## gas-phase dissociation InMe(iPr) → InMe + iPr
CCSD(T)//ωB97X-D3(BJ) results
remark: not checked against measurements
dissociation energy at 0 K: 0.71 eV

## unimolecular decomposition of C2F5CH2OH(g) to CF3CFCH2OH(g) and F(g), parent molecule: 2,2,3,3,3-pentafluoro-1-propanol
r²SCAN-D4//ωB97X-D3(BJ) results
remark: not checked against measurements
dissociation energy at 0 K: 4.88 eV